Calculations on B$_{2}$Co$_{2}$Ni (space group #65) with r2SCAN meta-GGA yield a modulus of rigidity (G) of 125.5 GPa and an E of 323 GPa.
With r2SCAN meta-GGA, we obtain for Fe$_{4}$Nb$_{2}$SnTi (space group #123) a modulus of rigidity (G) of 74 GPa and an E of 191 GPa.